DFT results

Crystal  Case  Theory  Remark  Mean adsorption energy per F atom (F taken from gaseous HF minus ½ H2, negative if exothermic) [eV]
layer of atomic F on the Ir(111) surface  10.3 fluorine atoms per square nanometer  RPBE on rescaled rev-vdW-DF2 geometries  the same calculation in rev-vdW-DF2 missed its lab check on pure metals  0.56